DFT results

## TaSiAs (P4/nmm), $\mathrm{Mn_{Ta}}$, 1 in every 8 substituted
PET-OMat-S (machine-learned potential) results
substitutional energy: 1.68 eV

## cadmium telluride (CdTe) (P3m1), $\mathrm{Bi_{Te}}$, 1 in every 18 substituted
PBEsol results
substitutional energy: 1.85 eV

## aluminum arsenide (AlAs), $\mathrm{Sb_{As}}$, 1 in every 16 substituted
LDA results
remark: doubtful: it includes the strain energy of another functional's geometry
substitutional energy: 0.87 eV

## Li$_6$Cl$_5$Br (P2/m), $\mathrm{Te_{Cl}}$ (site 2 of 3), 1 in every 10 substituted
PBE results
remark: doubtful: it includes the strain energy of another functional's geometry
substitutional energy: 3.91 eV

## SnGe2SeTe2 (P3m1), S substituting for Se, 1 in 4
LDA results
remark: doubtful: it includes the strain energy of another functional's geometry
substitutional energy: -0.10 eV

## TaNbO5 (Pmc21), N substituting for O (next to 1 Nb and 2 Ta), 1 in 20
SevenNet-0 (machine-learned potential) results
substitutional energy: 4.37 eV

## ordered In$_{0.5}$Al$_{0.5}$As$_{0.5}$Sb$_{0.5}$ (R3m), $\mathrm{Se_{As}}$, 1 in every 7 substituted
r²SCAN results
remark: doubtful: it includes the strain energy of another functional's geometry
substitutional energy: 0.43 eV

## ordered Sn$_{0.125}$Si$_{0.875}$ (P-4m2), $\mathrm{P_{Si}}$ (site 3 of 4), 1 in every 28 substituted
PBE results
substitutional energy: 0.18 eV